Computed values

Formula; Space group; System; Theory; Lattice thermal conductivity along the a axis [W/(m K)]; LTC along the b-axis [W/(m K)]; Phonon thermal conductivity parallel to c [W/(m K)]
FeGaIrO6 (iron gallium iridium oxide); P-31c; 300 K; r2SCAN+U; 6.5; 6.5; 5.5
La(CN2)Br; P2_1/m; 300 K; r2SCAN meta-GGA; 4.3; 4.0; 3.1